formula  case  theory  remark  quadrupole coupling C_Q of ²H [MHz]  field-gradient asymmetry η
amorphous InGaZnO4 (a-InGaZnO4)  H atom (of a hydroxyl; nearest O at 0.973 and 1.95 Å; its O has Zn at 2.02 Å (which has 5 O), Zn at 2.06 Å (5 O), In at 2.22 Å (6 O)) at interstitial H (charge -1; as a hydroxyl; nearest metals Zn at 2.4 Å, Zn at 2.5 Å, Ga at 2.5 Å, Ga at 2.5 Å and In at 2.8 Å)  r²SCAN  such values missed their lab check, which had only other elements; a learned potential made the glass; metals trap two of the electrons, and in HSE06 such forms are almost never as stable as charge +1  0.264  0.04